First-principles data

1. the reaction Ti(N(CH3)2)2Cl2* + Si* → Ti(N(CH3)2)2Cl* + SiCl* on Si/Ti-terminated Ti5Si3(0001): harmonic transition-state theory on r2SCAN+rVV10//rev-vdW-DF2 (remark: the same calculation in rev-vdW-DF2 missed its lab check on barriers; run without spin, with rev-vdW-DF2's change with spin added; the program warned about an electronic state; the barrier may be far too high, as the path may not begin at the reactant's lowest pose; only an estimate, as no saddle converged) log10 of the forward rate constant in s⁻¹ (200 °C, per site at unit coverages) 1.3, log10 of the forward rate constant in s⁻¹ (300 °C, per site at unit coverages) 3.4, log10 of the forward rate constant in s⁻¹ (400 °C, per site at unit coverages) 4.8, log10 of the backward rate constant in s⁻¹ (300 °C, per site at unit coverages) 4.2